First-principles data

| crystal | system | theory | remark | result |
|---|---|---|---|---|
| the aqueous oxidation of the Si-H bond of Si(OH)-H on an edge of a ten-atom cage cut from silicon and capped with H, as on a (100) face (a cluster model of silicon) by H2O2 with NH3 | 3 further explicit waters, etchant at 1 mol/L, its parts already together, multistep oxidation | ωB97M-V/SMD//B3LYP-D4 | this method missed its lab check; the change with temperature is unreliable; probably too high, as this functional overestimates saddles with a long O-O bond | activation free energy at 80 °C (largest rise from the reactants or any earlier minimum) 93.8 kJ mol⁻¹; log10 of the Eyring rate constant per bond (s⁻¹) at 80 °C and 1 M preassociated etchant -1.0 |
| the aqueous cleavage of the Zn-S bond of Zn(OH)(H2O)2-SH (a cluster model of ZnS) by HF | 3 further explicit waters, etchant at 1 mol/L, a path on which the metal first binds the new group | ωB97M-V/SMD//B3LYP-D4 | this method missed its lab check; the change with temperature is unreliable; the metal has fewer neighbors than in many solids, so may react far more easily than its film; the metal may hold too few waters; ωB97M-V's barriers on metals are below measured ones | activation free energy at 80 °C (largest rise from the reactants or any earlier minimum) 67.2 kJ mol⁻¹; decadic logarithm of the Eyring–Polanyi rate per bond in s⁻¹ at 80 °C with etchant at 1 mol dm⁻³ 2.9 |
| neutral hydrolysis of the Hf–N bond of Hf(OH)$_{3}$-NH$_{2}$ (a model cluster for the oxidized hafnium nitride surface) in water | hydrolysis in pure H₂O, 3 explicit waters in addition to the reactants | ωB97M-V/SMD//B3LYP-D4 | this method missed its lab check; the change with temperature is unreliable; the metal has fewer neighbors than in many solids, so may react far more easily than its film; the metal may hold too few waters; ωB97M-V's barriers on metals are below measured ones | activation free energy at 80 °C (largest rise from the reactants or any earlier minimum) 47.2 kJ mol⁻¹; lg(k/s⁻¹) per bond from Eyring theory in pure H2O at 80 °C 5.9; activation free energy at 160 °C (largest rise from the reactants or any earlier minimum) 48.1 kJ mol⁻¹; lg(k/s⁻¹) per bond from Eyring theory in pure H2O at 160 °C 7.2 |
| aqueous Si(OH)$_{3}$-OSiH$_{3}$ + OH⁻ reaction (Si–O cleavage, SiO$_{2}$ cluster model) | 6 additional explicit water molecules, 1 M etchant, associative mechanism | ωB97M-V/SMD//B3LYP-D4 | this method missed its lab check; the change with temperature is unreliable | activation free energy at 80 °C (largest rise from the reactants or any earlier minimum) 57.3 kJ mol⁻¹; decadic logarithm of the Eyring–Polanyi rate per bond in s⁻¹ at 80 °C with etchant at 1 mol dm⁻³ 4.4 |
| H$_{3}$PO$_{4}$-induced splitting of SiF$_{3}$-OSiH$_{3}$ (SiO$_{2}$ model cluster) at its Si–O bond under aqueous conditions | 2 additional explicit water molecules, 1 M etchant, associative mechanism | ωB97M-V/SMD//B3LYP-D4 | this method missed its lab check; the change with temperature is unreliable | activation free energy at 80 °C (largest rise from the reactants or any earlier minimum) 59.6 kJ mol⁻¹; decadic logarithm of the Eyring–Polanyi rate per bond in s⁻¹ at 80 °C with etchant at 1 mol dm⁻³ 4.0; activation free energy at 160 °C (largest rise from the reactants or any earlier minimum) 75.0 kJ mol⁻¹; decadic logarithm of the Eyring–Polanyi rate per bond in s⁻¹ at 160 °C with etchant at 1 mol dm⁻³ 3.9 |
| HCl-induced splitting of TaO(OH)$_{2}$-OTaO(OH)$_{2}$ (Ta$_{2}$O$_{5}$ model cluster) at its Ta–O bond under aqueous conditions | reactants plus 3 explicit H2O, preformed etchant complex conc. 1 M, incoming group attaches to the metal first | ωB97M-V/SMD//B3LYP-D4 | this method missed its lab check; the change with temperature is unreliable; rough, as its top isn't a saddle; the metal has fewer neighbors than in many solids, so may react far more easily than its film; the metal may hold too few waters; ωB97M-V's barriers on metals are below measured ones; forms with a further bridge, which can be much lower, were left out | maximum Gibbs energy rise from the reactants or any on- or off-path minimum to a later transition state at 80 °C 64.6 kJ mol⁻¹; log10 of the Eyring rate constant per bond (s⁻¹) at 80 °C and 1 M preassociated etchant 3.3 |
| H$_{3}$PO$_{4}$-induced splitting of WO$_{2}$(OH)-OWO$_{2}$OH (WO$_{3}$ model cluster) at its W–O bond under aqueous conditions | no further explicit solvent waters, etchant at 1 M, metal binds the new group first | ωB97M-V/SMD//B3LYP-D4 | this method missed its lab check; the change with temperature is unreliable; rough, as its top isn't a saddle; the metal has fewer neighbors than in many solids, so may react far more easily than its film; the metal may hold too few waters; ωB97M-V's barriers on metals are below measured ones; forms with a further bridge, which can be much lower, were left out | activation free energy at 80 °C (largest rise from the reactants or any earlier minimum) 31.9 kJ mol⁻¹; decadic logarithm of the Eyring–Polanyi rate per bond in s⁻¹ at 80 °C with etchant at 1 mol dm⁻³ 8.2; activation free energy at 160 °C (largest rise from the reactants or any earlier minimum) 39.8 kJ mol⁻¹; decadic logarithm of the Eyring–Polanyi rate per bond in s⁻¹ at 160 °C with etchant at 1 mol dm⁻³ 8.2 |
| oxidation by aqueous H$_{2}$O$_{2}$ of the Si–Si bond in silicon modeled as a Si(SiH$_{3}$)(OH)$_{2}$–SiH$_{3}$ cluster | stepwise oxidative pathway, 1 M etchant, 6 added explicit waters | ωB97M-V/SMD//B3LYP-D4 | this method missed its lab check; the change with temperature is unreliable | activation free energy at 80 °C (largest rise from the reactants or any earlier minimum) 99.0 kJ mol⁻¹; decadic logarithm of the Eyring–Polanyi rate per bond in s⁻¹ at 80 °C with etchant at 1 mol dm⁻³ -1.8 |
| water attack on cluster-modeled SiGe (SiH(GeH$_{3}$)$_{2}$-OH) with Si-O bond rupture in aqueous solution | +3 explicit H2O, pure H2O, associative | ωB97M-V/SMD//B3LYP-D4 | this method missed its lab check; the change with temperature is unreliable | activation free energy at 80 °C (largest rise from the reactants or any earlier minimum) 99.4 kJ mol⁻¹; lg(k/s⁻¹) per bond from Eyring theory in pure H2O at 80 °C -1.8; activation free energy at 160 °C (largest rise from the reactants or any earlier minimum) 113.1 kJ mol⁻¹; lg(k/s⁻¹) per bond from Eyring theory in pure H2O at 160 °C -0.7 |